{"formula": "Ga4TeSe2S", "sg": "P3m1", "xc": "MACE-MPA-0+D3(BJ) (machine-learned potential)", "shear modulus (VRH average) [GPa]": 18.47, "isotropic Young's modulus in the Voigt–Reuss–Hill (VRH) scheme [GPa]": 46.62, "C11 [GPa]": 71.82, "C12 [GPa]": 20.99, "C13 [GPa]": 15.06, "C33 [GPa]": 52.91}
{"formula": "Be1 Mg1 S4 Zn2", "sg": "No. 160", "case": "+2.4% uniaxial strain parallel to [1-100]", "xc": "DFT-PBEsol", "theoretical smallest valence-to-conduction band gap at the same k-point [eV]": 2.543}